DFT results

Compound	Symmetry	Functional	Remark	B0 [GPa]
Ca2LaInS4	P2/m	MACE-MPA-0+D3(BJ) (machine-learned potential)	-	40
TiGeO₄	I4₁/a, No. 88	DFT-HSE06	-	207
AcLi₃AsP	C2/m, No. 12	DFT-HSE06	-	54
GaInSe₃	Cc, No. 9	DFT-PBEsol	-	29
ScY₂C	C2/c, No. 15	DFT-PBEsol	doubtful: it relaxed to a cell whose proportions differ from the given one's by over 8%	61
Ca4Mg3	R-3	DFT-PBEsol	-	24
CdSnSrSb₂	Cmc2₁, No. 36	PET-OMat-S (machine-learned potential)	-	35
AgCuPd₆Fe₂	Cm, No. 8	PET-OMat-S (machine-learned potential)	-	141